With HSE06 on r²SCAN geometries, we obtain for an O atom (bonded to 1 Ga and 2 Zn; to 1 Ga and 3 Zn without the defect; 3.72 Å from the defect) at interstitial H (charge -1; as a hydroxyl; nearest metals Zn at 2.1 Å, Ga at 2.3 Å, Ga at 2.5 Å, In at 2.9 Å and In at 3.2 Å) in amorphous InGaZnO4 quenched at 270 K/ps (remark: such values missed their lab check; a learned potential made the glass; metals trap two of the electrons, and in HSE06 such forms are almost never as stable as charge +1; includes a lasting rearrangement of the glass) an oxygen-17 quadrupolar coupling C_Q of 4.75 MHz.